[B3LYP-D4/C-PCM] transition state in the aqueous cleavage of the Zr-N bond of ZrF3-NH2 (a cluster model of the oxidised surface of a nitride of Zr) by OH⁻, 3 further explicit waters, etchant at 1 mol/L, hydrolysis; at this point: Zr-N breaks: zirconium–nitrogen separation along the bond to the leaving group = 3.180 Å, modulus of the imaginary frequency ωi = 100 1/cm